Q: What does r2SCAN give for InPtGe (P4/nmm)?
A: The worst-axis ρ_0λ is 15.6 ×10⁻¹⁶ Ω m².

Q: What does r2SCAN give for Pt3PrB (P4mm)?
A: The worst-axis ρ_0λ is 31.5 ×10⁻¹⁶ Ω m².

Q: What does r2SCAN give for Al5AuV6 (Immm)?
A: The worst-axis ρ_0λ is 43.2 ×10⁻¹⁶ Ω m².

Q: What does r2SCAN give for Ir4Y5Si14 (P2_1/c)?
A: The worst-axis ρ_0λ is 53.0 ×10⁻¹⁶ Ω m².